First-principles data

Compound & Case & Method & Remark & Out-of-plane electric field in the film (negative if it opposes the polarization) [MV/cm] \\
\hline
short-circuited Al(111)/wurtzite AlN(0001)/Al(111) capacitor & idealized single-domain stack with sharp interfaces, film of 12 cation planes, its in-plane lattice imposed on cubic close-packed Al & TASK on r²SCAN+rVV10 geometries & not checked against measurements; an electrode reconstructed & 0.6 \\
MFM capacitor at V = 0 (film: Pca21 Hf$_{0.5}$Zr$_{0.5}$O$_2$ (001), both electrodes: Mo (110)) & d = 8 cation planes, ordered, bcc Mo strained to the film, ideal abrupt interfaces, one domain, P counted from cubic fluorite, top interface with Ta in place of all outermost cations and 1/2 extra O per outermost cation, polarized away from the top interface & r²SCAN+rVV10 & not checked against measurements & -3.6 \\
a shorted capacitor of polar (Pca21) Hf0.5Zr0.5O2 (001) between Au(110) electrodes & 8 cation planes thick, ordered alloy, fcc Au strained to fit the film, abrupt single-domain model, polarization counted from cubic fluorite & TASK on r²SCAN+rVV10 geometries & not checked against measurements; the electrode is strained by up to 6.0%; an electrode reconstructed & 0.4 \\
a shorted capacitor of wurtzite Zn0.67Mg0.33O (0001) between Si-ended CoSi2(111) electrodes & 8 cation planes thick, ordered alloy with zigzag chains of the rarer cation, fluorite-type CoSi2 strained to fit the film, single domain & LDA on r²SCAN+rVV10 geometries & not checked against measurements; an electrode reconstructed; an interface reacted; a band edge is near the Fermi level in r2SCAN+rVV10, so carriers may spill into the film & 1.5 \\
a shorted capacitor of wurtzite Al0.67Sc0.33N (0001) between W(110) electrodes & 10 cation planes thick, ordered alloy with zigzag chains of the rarer cation, bcc W strained to fit the film, abrupt single-domain model & PBEsol on r²SCAN+rVV10 geometries & not checked against measurements & 2.1 \\
short-circuited Pt(111)/wurtzite Al$_{0.67}$Sc$_{0.33}$N(0001)/Pt(111) capacitor & 8 cation planes thick, ordered alloy with zigzag chains of the rarer cation, fcc Pt strained to fit the film, abrupt single-domain model, with Sc in place of all the outermost cations at its top interface, polarized toward the top interface & RPBE on r²SCAN+rVV10 geometries & not checked against measurements & 5.8 \\
MFM capacitor at V = 0 (film: Pca21 Hf$_{0.5}$Zr$_{0.5}$O$_2$ (111), both electrodes: Ru (0001)) & 6 cation planes thick, ordered alloy, hcp Ru strained to fit the film, single domain, polarization counted from cubic fluorite, with Ga in place of all the outermost cations and 1/2 O removed for each outermost cation at its top interface, polarized toward the top interface & LDA on r²SCAN+rVV10 geometries & not checked against measurements; an interface reacted & 5.4 \\
a shorted capacitor of polar (Pca21) Hf0.5Zr0.5O2 (001) between W(110) electrodes & 8 cation planes thick, ordered alloy, bcc W strained to fit the film, abrupt single-domain model, polarization counted from cubic fluorite, with Mo in place of all the outermost cations and 1 O added for each outermost cation at its top interface, polarized away from the top interface & TASK on r²SCAN+rVV10 geometries & not checked against measurements; sensitive to spin & -1.3 \\